Simulation summary

LaZnAl2Si [I4mm] / HSE03 / density of electronic states g(E) within roughly 0.2 eV on either side of the Fermi level 0.430 states/eV per atom
FeBi2F8 [C2/m] / PBEsol+U+SOC / maximum atom-resolved spin moment 3.798 Bohr magnetons / largest magnitude of the atomic orbital moment μ_L 0.076 Bohr magnetons
FeIrO4 [I41md] / PBEsol / formation energy -1.12 eV atom⁻¹
Zn4SbP3I4 [Cm, No. 8] / GAM (remark: doubtful: it includes the strain energy of another functional's geometry) / formation energy -0.28 eV atom⁻¹
Ru3Ti3Si2Ge [P-6, No. 174] / MACE-MPA-0 (machine-learned potential) (remark: doubtful: it relaxed to a cell whose proportions differ from the given one's by over 8%) / C44 94.92 GPa / ν_H 0.323 / polycrystalline P-wave velocity 6.432 km/s / v_t (polycrystal) 3.288 km/s / Debye characteristic temperature from elastic data 449.2 K
MgHg2ZnSe4 [R3m], on the lattice of MgHg2ZnS4 / SCAN0 / theoretical minimum direct band gap 2.116 eV
La6Co2Pt [P-31m] / SOGGA / density of electronic states g(E) within roughly 0.2 eV on either side of the Fermi level 1.000 states/eV per atom
Al4CuRu2 [R-3m, No. 166] / SevenNet-0 (machine-learned potential) / formation energy -0.52 eV atom⁻¹
AuMo4GeC2 [P-6m2, No. 187] / HISS / volume 13.3 A^3/atom
Al2CoPd6 [Fmmm, No. 69], (001)-plane biaxial strain: -2% / PBEsol / longest Al bond length in the first coordination shell 2.992 Å / strain perpendicular to the (001) plane 2.520 %
Ga3Ta5 [I4/mcm, No. 140] / SG4 / density of electronic states g(E) within roughly 0.4 eV on either side of the Fermi level 0.590 states/eV per atom
MgCd3Zn2Te6 [P3m1] / WC / volume 31.8 A^3/atom
La4PdO7 [C2/m] / HSE06 / theoretical band gap E_g 2.24 eV
1T-TiTe2 [P-3m1] / HSE06+D3(BJ) (remark: doubtful: it includes the strain energy of another functional's geometry) / formation energy -0.80 eV atom⁻¹ [measured: formation enthalpy = -50.9 kcal/mol]
Ag2Mg2Sr3As4 [P-3m1, No. 164] / HSE06 / m_e* 0.08 m_e
YLaGeN2O2 [P3m1, No. 156] / r2SCAN / m_e* 0.62 m_e